Computed values

We ran PBEsol+U on Br incorporated on the O sublattice in 2H-copper aluminum oxide (site fraction 1/16) (remark: doubtful: the moment doesn't fit the electron count, so bands are partly filled on this k-mesh) and found that its total spin moment ms of the cell is 0.501 μB and its maximum spin magnetic moment on a single atom is 0.094 μB.
We ran DFT (LDA) on a neutral Mg vacancy (site 6 of 7) in ordered Mg₀.₈₇₅Zn₀.₁₂₅O in Cm, No. 8 (supercell of 32 atoms) and found that its total spin moment ms of the cell is 2 μB and its maximum spin magnetic moment on a single atom is 0.603 μB.